Calculated properties

With HSE06 hybrid DFT, we obtain for SnAuBa in No. 194 (biaxially strained by -0.75% in the (11-20) plane) a calculated band gap of 0.0 eV.